Computed values

Compound & Space group & System & Theory & Remark & Result \\
\hline
Be2H3BO5 & P1 & neutral Be vacancy (site 1 of 2), 33-atom cell & mTASK & - & net spin magnetic moment per cell 2 μ_B; maximum local spin moment 0.490 μ_B \\
Cu2HgSiS4 & Pmn21 & V substituting for Si, 1 in 4 & r2SCAN+D3(BJ) & - & net spin magnetic moment per cell 1 μ_B; maximum local spin moment 1.083 μ_B \\
BiLaLi$_2$Se$_4$ & P2/m & Sb$_{\mathrm{Se}}$ (next to 2 Bi, 1 La and 3 Li), site fraction 1/16 & r2SCAN meta-GGA & doubtful & net spin magnetic moment per cell 0.111 μ_B; maximum local spin moment 0.046 μ_B \\
Zn$_3$Rb$_6$PTe$_5$ & P-1 & distant dopant pair & DFT-LDA & - & net spin magnetic moment per cell 2 μ_B; maximum local spin moment 0.748 μ_B \\
lithium niobate-type TiMgO$_3$ & - & H$_{\mathrm{O}}$, site fraction 1/24 & r2SCAN meta-GGA & - & net spin magnetic moment per cell 1 μ_B; maximum local spin moment 0.529 μ_B \\
cesium zinc silicide (Cs$_{2}$ZnSi) & #63 & neutral Si vacancy (V$_{\mathrm{Si}}$), 32 atoms/cell & DFT (PBEsol) & doubtful: the moment doesn't fit the electron count, so bands are partly filled on this k-mesh & net spin magnetic moment per cell 0.999 μ_B; maximum local spin moment 0.028 μ_B \\
Al$_2$InPAs$_2$ & P3m1 & V$_{\mathrm{Al}}^{0}$ (site 3 of 4), 48 atoms/cell & TASK & doubtful: the moment doesn't fit the electron count, so bands are partly filled on this k-mesh & net spin magnetic moment per cell 2.111 μ_B; maximum local spin moment 0.263 μ_B \\
cation-ordered rocksalt NbLi$_3$O$_4$ & - & Ni$_{\mathrm{Li}}$, site fraction 1/12 & DFT (PBEsol) & - & net spin magnetic moment per cell 1 μ_B; maximum local spin moment 0.893 μ_B \\
ZrI$_2$ & - & S$_{\mathrm{I}}$ (site 1 of 2) in a sheet, site fraction 1/24 & r2SCAN+D3(BJ)-ATM & - & net spin magnetic moment per cell 1 μ_B; maximum local spin moment 0.553 μ_B \\
Cu$_3$AgCo$_3$ & P6$_3$mc & Mn$_{\mathrm{Cu}}$ (site 1 of 3), Mn doping level: 5.56% & DFT (PBEsol) & doubtful: differences from other cells or methods may come from unequal k-meshes, smearings or other settings & net spin magnetic moment per cell 31.9 μ_B \\
Zn$_6$CdMgS$_8$ & P-42m & V$_{\mathrm{Zn}}^{0}$ (site 1 of 3), 32 atoms/cell & DFT (PBEsol) & doubtful & net spin magnetic moment per cell 0.394 μ_B; maximum local spin moment 0.050 μ_B \\
CuKCs$_4$O$_2$Se & P4/mmm & I$_{\mathrm{Se}}$, site fraction 1/4 & DFT-LDA & doubtful & net spin magnetic moment per cell 0.000 μ_B; maximum local spin moment 0.000 μ_B \\
Ga$_4$SrO$_7$ & C2/c & Zn$_{\mathrm{Ga}}$ (site 1 of 2), site fraction 1/8 & PBEsol+D3(BJ) & - & net spin magnetic moment per cell 1 μ_B; maximum local spin moment 0.396 μ_B \\
VHfF$_6$ & Fm-3m & v$_{\mathrm{F}}^{0}$, 32 atoms/cell & TM & - & net spin magnetic moment per cell 13 μ_B; maximum local spin moment 2.800 μ_B \\
Al$_3$BP$_2$As$_2$ & R3m & V$_{\mathrm{B}}^{0}$, 32 atoms/cell & DFT (PBEsol) & doubtful: the moment doesn't fit the electron count, so bands are partly filled on this k-mesh & net spin magnetic moment per cell 0.778 μ_B; maximum local spin moment 0.070 μ_B \\
AlMn & Pm-3m & Sn$_{\mathrm{Mn}}$, site fraction 1/16 & HISS & doubtful & net spin magnetic moment per cell 56 μ_B \\